Computed values

| Formula | Space group | Functional | Result |
|---|---|---|---|
| MgTi3 | P-6m2 | r2SCAN | field gradient Vzz (Mg) -2.00 ×10²¹ V/m²; field gradient's asymmetry (Mg) 0.06; quadrupole coupling size (Mg) 9.63 MHz; highest NQR line (Mg) 2.89 MHz |
| BaRhSbO6 | P312 | r2SCAN | field gradient Vzz (Sb) 4.22 ×10²¹ V/m²; field gradient's asymmetry (Sb) 0.00; quadrupole coupling size (Sb) 55.5 MHz; highest NQR line (Sb) 16.6 MHz; field gradient Vzz (O) 7.74 ×10²¹ V/m²; field gradient's asymmetry (O) 0.85 |
| tetragonal RhRuZrSc | P4mm, No. 99 | r2SCAN | field gradient Vzz (Rh) -4.38 ×10²¹ V/m²; field gradient's asymmetry (Rh) 0.00 |
| Ba7AgGa5Se15 | P31c | r2SCAN+rVV10 | field gradient Vzz (Ag) 12.4 ×10²¹ V/m²; field gradient's asymmetry (Ag) 0.00 |
| monoclinic CaGeSe2 | P21/m, No. 11 | r2SCAN+rVV10 | field gradient Vzz (Ca) 0.99 ×10²¹ V/m²; field gradient's asymmetry (Ca) 0.46; quadrupole coupling size (Ca) 0.981 MHz; highest NQR line (Ca) 0.205 MHz; field gradient Vzz (Ge) 5.97 ×10²¹ V/m²; field gradient's asymmetry (Ge) 0.29 |
| Nd2MgPtO6 | P21/c | r2SCAN | field gradient Vzz (Mg) -0.30 ×10²¹ V/m²; field gradient's asymmetry (Mg) 0.65; quadrupole coupling size (Mg) 1.44 MHz; highest NQR line (Mg) 0.404 MHz |
| monoclinic MoO2(OH)2·H2O | Pc, No. 7 | r2SCAN+rVV10 | field gradient Vzz (Mo) -12.1 ×10²¹ V/m²; field gradient's asymmetry (Mo) 0.66; quadrupole coupling size (Mo) 6.41 MHz; highest NQR line (Mo) 1.79 MHz |
| tetragonal AlCo2Sc3 | P4/mmm, No. 123 | r2SCAN | field gradient Vzz (Co) 0.62 ×10²¹ V/m²; field gradient's asymmetry (Co) 0.00; quadrupole coupling size (Co) 6.31 MHz; highest NQR line (Co) 1.35 MHz; field gradient Vzz (Al) -0.98 ×10²¹ V/m²; field gradient's asymmetry (Al) 0.00 |
| orthorhombic Zn10Cu2La | Fmmm, No. 69 | r2SCAN | field gradient Vzz (La) 7.12 ×10²¹ V/m²; field gradient's asymmetry (La) 0.63; quadrupole coupling size (La) 35.5 MHz; highest NQR line (La) 7.28 MHz; field gradient Vzz (Cu) -1.51 ×10²¹ V/m²; field gradient's asymmetry (Cu) 0.49 |
| cubic Sn2Pd3S2 | I213, No. 199 | r2SCAN | field gradient Vzz (Sn) 17.6 ×10²¹ V/m²; field gradient's asymmetry (Sn) 0.00; field gradient Vzz (S) -0.47 ×10²¹ V/m²; field gradient's asymmetry (S) 0.00; quadrupole coupling size (S) 0.796 MHz; highest NQR line (S) 0.398 MHz |
| NaMgFe(SO4)3 | R-3 | r2SCAN+U | field gradient Vzz (Mg) -0.045 ×10²¹ V/m²; field gradient's asymmetry (Mg) 0.00; quadrupole coupling size (Mg) 0.216 MHz; highest NQR line (Mg) 0.065 MHz; field gradient Vzz (Fe) 0.71 ×10²¹ V/m²; field gradient's asymmetry (Fe) 0.00 |
| orthorhombic VZrCuS4 | Imma, No. 74 | r2SCAN | field gradient Vzz (Cu) -1.01 ×10²¹ V/m²; field gradient's asymmetry (Cu) 0.56; quadrupole coupling size (Cu) 5.36 MHz; highest NQR line (Cu) 2.82 MHz; field gradient Vzz (Zr) 1.78 ×10²¹ V/m²; field gradient's asymmetry (Zr) 0.11 |
| tetragonal GaVNi2 | I4/mmm, No. 139 | r2SCAN | field gradient Vzz (Ni) 0.95 ×10²¹ V/m²; field gradient's asymmetry (Ni) 0.00; quadrupole coupling size (Ni) 3.71 MHz; highest NQR line (Ni) 1.85 MHz; field gradient Vzz (V) 2.53 ×10²¹ V/m²; field gradient's asymmetry (V) 0.00 |
| Cu2TeBr | P4mm | r2SCAN+rVV10 | field gradient Vzz (Br) 9.87 ×10²¹ V/m²; field gradient's asymmetry (Br) 0.00; quadrupole coupling size (Br) 73.6 MHz; highest NQR line (Br) 36.8 MHz |
| orthorhombic In7SrK2 | Cmcm, No. 63 | r2SCAN | field gradient Vzz (K) 0.99 ×10²¹ V/m²; field gradient's asymmetry (K) 0.76; quadrupole coupling size (K) 1.45 MHz; highest NQR line (K) 0.790 MHz; field gradient Vzz (Sr) -1.42 ×10²¹ V/m²; field gradient's asymmetry (Sr) 0.08 |
| tetragonal chromium tetrafluoride (CrF4) | I41md, No. 109 | r2SCAN+U | field gradient Vzz (Cr) -6.68 ×10²¹ V/m²; field gradient's asymmetry (Cr) 0.60; quadrupole coupling size (Cr) 24.2 MHz; highest NQR line (Cr) 12.8 MHz |